DFT results

substoichiometric antipolar Pbca ZrO2 missing 1.56% of its oxygen atoms, with the vacancies uncompensated, pseudomorphic to the polar phase's (001) plane biaxially strained by -2%, adopting its own minimum-energy orientation, Zr32O63 cell | r²SCAN+rVV10 | mean Bader charge of Zr: 2.65 e | mean Bader charge of O: -1.35 e
Pca2₁ ZrO2:N (3.12% anion-site substitution, 1.56% of O sites vacant for charge compensation), pseudomorphic to the polar phase's (001) plane biaxially strained by +2%, adopting its own minimum-energy orientation, Zr32O61N2 cell | r²SCAN+rVV10 | mean Bader charge of Zr: 2.67 e | mean Bader charge of O: -1.35 e | mean Bader charge of N: -1.69 e
Zr-substituted ZnO in the rocksalt structure (cation-site occupancy: 4.17% Zr, 4.17% compensating vacancies), σ = 0, single SQS configuration, Zn44Zr2O48 | r²SCAN+rVV10 | mean Bader charge of Zr: 2.62 e | mean Bader charge of Zn: 1.34 e | mean Bader charge of O: -1.33 e